1. dissociative electron attachment to gas-phase ZrClBr2 yielding ZrClBr⁻ + Br: PBE0-D3(BJ)//ωB97X-D3(BJ) (remark: not checked against measurements; a ground state's spin is unsure) thermochemical reaction threshold ΔE(0 K) 3.25 eV
2. ion-pair process e⁻ + Ir(CO)(N2) → [Ir(CO)]⁻ + [N2]⁺ + e⁻ (gas phase): PBE0-D3(BJ)//ωB97X-D3(BJ) (remark: not checked against measurements; includes a large, rough spin-orbit shift) thermochemical reaction threshold ΔE(0 K) 15.76 eV
3. NH2⁻ formation from BCl(NH2)2 by gas-phase DEA with loss of neutral BCl(NH2): ωB97M-V//ωB97X-D3(BJ) (remark: not checked against measurements) thermochemical reaction threshold ΔE(0 K) 4.92 eV
4. the gas-phase ion-pair formation e⁻ + PH2(OiPr) → PH(OiPr)⁺ + H⁻ + e⁻: ωB97M-V//ωB97X-D3(BJ) (remark: not checked against measurements) thermochemical reaction threshold ΔE(0 K) 9.97 eV
5. WCl3 + O⁻ channel of DEA to gaseous WOCl3: PBE0-D3(BJ)//ωB97X-D3(BJ) (remark: not checked against measurements) thermochemical reaction threshold ΔE(0 K) 5.47 eV
6. process SnF2Br(g) + e⁻ → SnFBr(g) + F⁺(g) + 2e⁻: ωB97M-V//ωB97X-D3(BJ) (remark: not checked against measurements) thermochemical reaction threshold ΔE(0 K) 20.26 eV
7. process e⁻ + SiF(NH3) → Si(NH3)⁻ + F (DEA, gas phase, product anion as loosely associated fragments): ωB97M-V//ωB97X-D3(BJ) (remark: not checked against measurements) thermochemical reaction threshold ΔE(0 K) 5.40 eV
8. ion-pair process e⁻ + Ni(C2H4)(CO)3 → [Ni(CO)3]⁻ + [C2H4]⁺ + e⁻ (gas phase): B2GP-PLYP-D3(BJ)//ωB97X-D3(BJ) (remark: not checked against measurements; spin-contaminated) thermochemical reaction threshold ΔE(0 K) 10.50 eV
9. gas-phase ion-pair formation e⁻ + C2H3F → CH2=CF⁺ + H⁻ + e⁻, parent molecule: fluoroethylene: CCSD(T)//ωB97X-D3(BJ) (remark: not checked against measurements) thermochemical reaction threshold ΔE(0 K) 12.88 eV
10. gas-phase ion-pair formation e⁻ + CF2=CH → CF2⁺ + CH⁻ + e⁻, parent molecule: 2,2-difluorovinyl radical: ωB97M-V//ωB97X-D3(BJ) (remark: not checked against measurements) thermochemical reaction threshold ΔE(0 K) 14.97 eV
11. gas-phase ion-pair formation e⁻ + HfF(NMe2) → Hf(NMe2)⁺ + F⁻ + e⁻: B2GP-PLYP-D3(BJ)//ωB97X-D3(BJ) (remark: not checked against measurements) thermochemical reaction threshold ΔE(0 K) 9.31 eV
12. gas-phase dissociative electron attachment e⁻ + AuMe(CNMe) → AuMe⁻ + CNMe, CNMe: methyl isocyanide: B2GP-PLYP-D3(BJ)//ωB97X-D3(BJ) (remark: not checked against measurements) thermochemical reaction threshold ΔE(0 K) 1.34 eV
13. OH⁻ formation from W(OH)2 by gas-phase DEA with loss of neutral W(OH): r2SCAN-D4//ωB97X-D3(BJ) (remark: not checked against measurements; a ground state's spin is unsure) thermochemical reaction threshold ΔE(0 K) 3.71 eV
14. the gas-phase dissociative ionization e⁻ + Ta(NEt)H3 → Ta(NEt)H2 + H⁺ + 2 e⁻: B2GP-PLYP-D3(BJ)//ωB97X-D3(BJ) (remark: not checked against measurements) thermochemical reaction threshold ΔE(0 K) 16.96 eV
15. the gas-phase dissociative electron attachment e⁻ + Sn(NCO)4 → Sn(NCO)3 + NCO⁻: r2SCAN-D4//ωB97X-D3(BJ) (remark: not checked against measurements) thermochemical reaction threshold ΔE(0 K) -0.05 eV
16. the gas-phase dissociative electron attachment e⁻ + HNiPr2 → (CH3)2CHNHC(CH3)2 + H⁻, parent molecule: diisopropylamine: ωB97M-V//ωB97X-D3(BJ) (remark: not checked against measurements) thermochemical reaction threshold ΔE(0 K) 3.01 eV
17. the gas-phase ion-pair formation e⁻ + Co(CO)(NO)(PH3) → Co(CO)(NO)⁻ + PH3⁺ + e⁻: CCSD(T)//ωB97X-D3(BJ) (remark: not checked against measurements; some of this molecule's thresholds have a large triples correction) thermochemical reaction threshold ΔE(0 K) 9.68 eV
18. dissociative electron attachment to gas-phase ZnF(OH) yielding Zn(OH)⁻ + F: ωB97M-V//ωB97X-D3(BJ) (remark: not checked against measurements) thermochemical reaction threshold ΔE(0 K) 3.69 eV
19. gas-phase dissociative ionization e⁻ + acnac → CH3C(O)CHC(CH3)NCH2 + H⁺ + 2 e⁻, parent molecule: the neutral radical of the 4-methylamino-3-penten-2-onato ligand: B2GP-PLYP-D3(BJ)//ωB97X-D3(BJ) (remark: not checked against measurements) thermochemical reaction threshold ΔE(0 K) 15.35 eV
20. gas-phase ion-pair formation e⁻ + HfMeCl → HfMe⁺ + Cl⁻ + e⁻: CCSD(T)//ωB97X-D3(BJ) (remark: not checked against measurements; spin-contaminated) thermochemical reaction threshold ΔE(0 K) 8.08 eV
21. process GeF3Cl(g) + e⁻ → GeF2Cl(g) + F⁺(g) + 2e⁻: r2SCAN-D4//ωB97X-D3(BJ) (remark: not checked against measurements) thermochemical reaction threshold ΔE(0 K) 22.64 eV
22. neutral loss of OH on electron ionization of gaseous Ge(OH)4 (products: Ge(OH)3⁺ + OH + 2 e⁻): r2SCAN-D4//ωB97X-D3(BJ) (remark: not checked against measurements) thermochemical reaction threshold ΔE(0 K) 12.04 eV
23. MnO3 + Cl⁻ channel of DEA to gaseous MnO3Cl: PBE0-D3(BJ)//ωB97X-D3(BJ) (remark: not checked against measurements; the double hybrid and the other functionals disagree) thermochemical reaction threshold ΔE(0 K) -1.22 eV
24. electron-impact fragmentation of TiO(OH)2 gas into the positive ion TiO(OH)⁺ and the negative ion OH⁻: ωB97M-V//ωB97X-D3(BJ) (remark: not checked against measurements) thermochemical reaction threshold ΔE(0 K) 10.68 eV
25. reaction CH2FCHF2(g) + e⁻ → CHF2CHF⁺(g) + H(g) + 2e⁻, parent molecule: 1,1,2-trifluoroethane: r2SCAN-D4//ωB97X-D3(BJ) thermochemical reaction threshold ΔE(0 K) 13.44 eV
26. gas-phase ion-pair formation e⁻ + GeEtCl2 → GeEtCl⁺ + Cl⁻ + e⁻: PBE0-D3(BJ)//ωB97X-D3(BJ) (remark: not checked against measurements) thermochemical reaction threshold ΔE(0 K) 7.60 eV
27. polar dissociation of an isolated GeHFCl2 molecule to GeFCl2⁺ and H⁻ by electron impact: PBE0-D3(BJ)//ωB97X-D3(BJ) (remark: not checked against measurements) thermochemical reaction threshold ΔE(0 K) 11.60 eV
28. polar dissociation of an isolated PF2Cl molecule to PFCl⁺ and F⁻ by electron impact: B2GP-PLYP-D3(BJ)//ωB97X-D3(BJ) (remark: not checked against measurements) thermochemical reaction threshold ΔE(0 K) 10.57 eV
29. dissociative ionization of gaseous RuI(CO)4 by electron impact to give RuI(CO)3 + CO⁺ + 2 e⁻: B2GP-PLYP-D3(BJ)//ωB97X-D3(BJ) (remark: not checked against measurements) thermochemical reaction threshold ΔE(0 K) 15.34 eV
30. gas-phase dissociative electron attachment e⁻ + As(NMe2)2 → As(NMe2) + NMe2⁻: PBE0-D3(BJ)//ωB97X-D3(BJ) (remark: not checked against measurements; a ground state's spin is unsure) thermochemical reaction threshold ΔE(0 K) 1.87 eV
31. gas-phase ion-pair formation e⁻ + Al(OEt)3 → Al(OEt)2⁻ + OEt⁺ (rearranged) + e⁻: r2SCAN-D4//ωB97X-D3(BJ) (remark: not checked against measurements) thermochemical reaction threshold ΔE(0 K) 9.65 eV
32. gas-phase dissociative ionization e⁻ + Sn(OtBu)2 → Sn(OtBu) + OtBu⁺ (rearranged) + 2 e⁻: PBE0-D3(BJ)//ωB97X-D3(BJ) (remark: not checked against measurements) thermochemical reaction threshold ΔE(0 K) 9.32 eV